Computed values

Calculations on Na2ZnS2 (Ibam) with r2SCANh yield a theoretical direct band gap of 3.71 eV, a crystal density of 2.79 g/cm³ and an energy above the convex hull of competing phases of 10 meV/atom.
With r2SCAN+rVV10, we obtain for CuCl2 (cupric chloride) (C2/c) a theoretical direct band gap of 0.98 eV.
With HSE06, we obtain for Rb2KYBr6 (P21/c) a theoretical direct band gap of 5.47 eV.
Calculations on LiErS2 (R-3m) with HSE06 (remark: 4f levels left out) yield a theoretical direct band gap of 3.52 eV.
With HSE06, we obtain for TiAs2Se5 (C2) a theoretical direct band gap of 0.50 eV.
Calculations on Cs3LuBr6 (R-3c) with r2SCAN yield a theoretical direct band gap of 5.20 eV.
Calculations on KLiS2O7 (P1) with HSE06 yield a theoretical direct band gap of 7.67 eV.
With r2SCAN+U, we obtain for KScTi2O6 (Pmc21) a theoretical direct band gap of 3.26 eV.
With HSE06, we obtain for olivine-type LiScSiO4 a theoretical direct band gap of 6.65 eV.
With r2SCAN, we obtain for Sr2Mn3O8 (R-3m) a theoretical direct band gap of 2.01 eV.
With HSE06, we obtain for GaTeBr (Pnnm) a theoretical direct band gap of 2.93 eV.
With optB86b-vdW, we obtain for NbI5 (niobium pentaiodide) (C2/m) a theoretical direct band gap of 0.71 eV.